With r²SCAN, we obtain for an In atom (bonded to 6 O; 3.33 Å from the defect) at an O vacancy holding one H (charge -1; as H on metal; the missing O was bonded to 2 Ga and 1 Zn; nearest metals Zn at 1.5 Å, Ga at 1.7 Å, Ga at 2.1 Å, In at 3.3 Å and In at 3.8 Å) in amorphous InGaZnO4 of low density (5.24 g/cm³) (remark: not checked against measurements; a learned potential made the glass; metals trap two of the electrons, and in HSE06 such forms are almost never as stable as charge +1; without the cell's charged background, about 0.2 eV higher per unit of positive charge; with the core hole its sign may differ) an initial-state In 1s binding-energy shift (relative to its element's mean in the defect-free film) of -0.48 eV and an initial-state In 1s binding-energy shift (relative to the same atom without the defect) of -0.08 eV.

Calculations on an In atom (neighbours O at 2.08, 2.17, 2.24, 2.30 and 2.62 Å; H at 1.81 Å; nearest metal In at 3.21 Å; 1.81 Å from the defect) at an O vacancy holding one H (charge +1; as H on metal; the missing O was bonded to 4 In; nearest metals In at 2.0 Å, In at 2.5 Å, In at 2.6 Å, In at 3.0 Å and In at 3.7 Å) in In2O3 (amorphous) with r²SCAN (remark: not checked against measurements; a learned potential made the glass; without the cell's charged background, about 0.2 eV higher per unit of positive charge; with the core hole its sign may differ) yield an initial-state In 1s binding-energy shift (relative to its element's mean in the defect-free film) of 0.61 eV and an initial-state In 1s binding-energy shift (relative to the same atom without the defect) of 0.34 eV.

With r²SCAN, we obtain for an In atom (bonded to 5 O; 2.59 Å from the defect) at interstitial H (charge +1; as a hydroxyl; nearest metals Zn at 2.6 Å, In at 2.6 Å, In at 2.6 Å, Zn at 3.0 Å and Ga at 3.0 Å) in amorphous In-Ga-Zn-O (In:Ga:Zn = 2:1:1) (remark: not checked against measurements; a learned potential made the glass; without the cell's charged background, about 0.2 eV higher per unit of positive charge; with the core hole its sign may differ) an initial-state In 1s binding-energy shift (relative to its element's mean in the defect-free film) of 0.58 eV and an initial-state In 1s binding-energy shift (relative to the same atom without the defect) of 0.24 eV.

Calculations on an In atom (bonded to 5 O; 3.56 Å from the defect) at an O vacancy holding two H (charge 0; as two H on metals; the missing O was bonded to 2 In, 1 Ga and 1 Zn; nearest metals Ga at 2.2 Å, Zn at 2.2 Å, In at 2.2 Å, In at 2.3 Å and In at 3.6 Å) in amorphous In-Ga-Zn oxide (In:Ga:Zn = 10:1:1) with r²SCAN (remark: not checked against measurements; a learned potential made the glass; with the core hole its sign may differ) yield an initial-state In 1s binding-energy shift (relative to its element's mean in the defect-free film) of 0.01 eV and an initial-state In 1s binding-energy shift (relative to the same atom without the defect) of -0.15 eV.

With r²SCAN, we obtain for an In atom (bonded to 5 O and 1 H; to 5 O without the defect; 2.30 Å from the defect) at an O vacancy holding two H (charge +2; as one H on metal and a hydroxyl; the missing O was bonded to 3 In and 1 Ga; nearest metals Ga at 1.8 Å, In at 2.3 Å, In at 2.3 Å, In at 2.3 Å and In at 3.5 Å) in amorphous In-Ga-Zn-O (In:Ga:Zn = 5:1:3) (remark: not checked against measurements; a learned potential made the glass; without the cell's charged background, about 0.2 eV higher per unit of positive charge; with the core hole its sign may differ) an initial-state In 1s binding-energy shift (relative to its element's mean in the defect-free film) of 0.57 eV and an initial-state In 1s binding-energy shift (relative to the same atom without the defect) of 0.41 eV.

With r²SCAN, we obtain for an In atom (with a share of the trapped electrons; neighbours O at 2.10, 2.17, 2.24, 2.37 and 2.49 Å; nearest metal In at 3.07 Å; 1.82 Å from the defect) at an O vacancy holding one H (charge -1; as H on metal; the missing O was bonded to 2 In and 1 Zn; nearest metals In at 1.6 Å, In at 1.8 Å, Zn at 2.3 Å, In at 3.2 Å and In at 3.3 Å) in amorphous In-Zn-O with In:Zn = 1:1 (remark: not checked against measurements; a learned potential made the glass; the structure isn't a minimum in HSE06; it may ionize in a larger cell; metals trap two of the electrons, and in HSE06 such forms are almost never as stable as charge +1; without the cell's charged background, about 0.2 eV higher per unit of positive charge; with the core hole its sign may differ) an initial-state In 1s binding-energy shift (relative to its element's mean in the defect-free film) of 0.42 eV and an initial-state In 1s binding-energy shift (relative to the same atom without the defect) of 0.41 eV.

Calculations on an In atom (with a share of the trapped electrons; neighbours O at 2.11, 2.12, 2.17 and 2.19 Å; nearest metal Ga at 2.91 Å; 2.16 Å from the defect) at an O vacancy (charge 0; the missing O was bonded to 2 In and 1 Ga; nearest metals Ga at 1.6 Å, In at 2.2 Å, In at 2.6 Å, Ga at 3.0 Å and In at 3.6 Å) in amorphous In-Ga-O with In:Ga = 3:1 with r²SCAN (remark: not checked against measurements; a learned potential made the glass; with the core hole its sign may differ) yield an initial-state In 1s binding-energy shift (relative to its element's mean in the defect-free film) of 0.11 eV and an initial-state In 1s binding-energy shift (relative to the same atom without the defect) of -0.02 eV.

With r²SCAN, we obtain for an In atom (bonded to 6 O; 3.76 Å from the defect) at an O vacancy holding one H (charge +1; as H on metal; the missing O was bonded to 1 In, 1 Ga and 1 Zn; nearest metals Ga at 1.8 Å, Zn at 2.0 Å, In at 2.5 Å, Zn at 3.3 Å and In at 3.8 Å) in amorphous In-Ga-Zn-O (In:Ga:Zn = 5:1:6) (remark: not checked against measurements; a learned potential made the glass; without the cell's charged background, about 0.2 eV higher per unit of positive charge; with the core hole its sign may differ) an initial-state In 1s binding-energy shift (relative to its element's mean in the defect-free film) of 0.01 eV and an initial-state In 1s binding-energy shift (relative to the same atom without the defect) of -0.05 eV.

With r²SCAN, we obtain for an In atom (bonded to 6 O; 3.64 Å from the defect) at interstitial H (charge -1; as H on metal; nearest metals In at 1.9 Å, In at 2.3 Å, In at 2.7 Å, In at 3.2 Å and Ga at 3.4 Å) in amorphous In-Ga oxide (In:Ga = 1:1) (remark: not checked against measurements; a learned potential made the glass; usually not the lowest form at this charge; without the cell's charged background, about 0.2 eV higher per unit of positive charge; with the core hole its sign may differ) an initial-state In 1s binding-energy shift (relative to its element's mean in the defect-free film) of -0.33 eV and an initial-state In 1s binding-energy shift (relative to the same atom without the defect) of 0.03 eV.

Calculations on an In atom (with a share of the trapped electrons; neighbours O at 2.19, 2.30, 2.31, 2.38 and 2.53 Å; nearest metal In at 3.03 Å; 1.86 Å from the defect) at an O vacancy (charge 0; the missing O was bonded to 4 In; nearest metals In at 1.9 Å, In at 2.1 Å, In at 2.2 Å, In at 2.6 Å and In at 3.6 Å) in amorphous In-Ga-O with In:Ga = 2:1 with r²SCAN (remark: not checked against measurements; a learned potential made the glass; it may ionize in a larger cell; with the core hole its sign may differ) yield an initial-state In 1s binding-energy shift (relative to its element's mean in the defect-free film) of 0.50 eV and an initial-state In 1s binding-energy shift (relative to the same atom without the defect) of 0.44 eV.

With r²SCAN, we obtain for an In atom (bonded to 6 O; 3.90 Å from the defect) at an O vacancy holding two H (charge +2; as one H on metal and a hydroxyl; the missing O was bonded to 4 In and 1 Zn; nearest metals Zn at 2.0 Å, In at 2.3 Å, In at 2.6 Å, In at 2.7 Å and In at 2.8 Å) in amorphous In-Zn-O with In:Zn = 5:1 (remark: not checked against measurements; a learned potential made the glass; without the cell's charged background, about 0.2 eV higher per unit of positive charge; with the core hole its sign may differ) an initial-state In 1s binding-energy shift (relative to its element's mean in the defect-free film) of -0.38 eV and an initial-state In 1s binding-energy shift (relative to the same atom without the defect) of 0.03 eV.

Calculations on an In atom (bonded to 5 O; 3.09 Å from the defect) at interstitial H (charge -1; as H on metal; nearest metals In at 1.7 Å, In at 2.1 Å, In at 3.1 Å, Ga at 3.2 Å and Ga at 3.4 Å) in amorphous In-Ga-Zn oxide (In:Ga:Zn = 4:1:1) with r²SCAN (remark: not checked against measurements; a learned potential made the glass; usually not the lowest form at this charge; without the cell's charged background, about 0.2 eV higher per unit of positive charge; with the core hole its sign may differ) yield an initial-state In 1s binding-energy shift (relative to its element's mean in the defect-free film) of 0.48 eV and an initial-state In 1s binding-energy shift (relative to the same atom without the defect) of -0.12 eV.